DFT results

Si vacancy near the SiO₂/Si₀.₇₅Ge₀.₂₅(001) interface (Si₀.₇₅Ge₀.₂₅ strained to Si), at a depth of 7.8 Å in the Si₀.₇₅Ge₀.₂₅ from interface 1, with 1 Ge + 3 Si as nearest neighbors by HISS (remark: one site in one model; shallow levels aren't counted) -> preferred charge state in the p-type limit (Fermi level at the Si₀.₇₅Ge₀.₂₅ VBM) 1 e, stable charge state for the Fermi level at the Si₀.₇₅Ge₀.₂₅ conduction band minimum -2 e